First-principles data

We ran r2SCAN on KAl(CN$_2$)$_2$ (I$\bar{4}$2d) (window: 500 650) and found that its position of the strongest Raman peak between 500 and 650 cm⁻¹ is 561 cm^-1, its scattering efficiency S of the strongest band at Raman shifts from 500 to 650 cm⁻¹ is 2.5 10⁻⁹ per cm and steradian, its total Raman dS/dΩ (non-LO modes, 500–650 cm⁻¹) is 4.5 10⁻⁹ per cm and steradian, its integrated intensity of the strongest Raman peak between 500 and 650 cm⁻¹ relative to the whole spectrum is 1 % and its highest Γ-point phonon frequency without LO–TO splitting is 2161 cm^-1.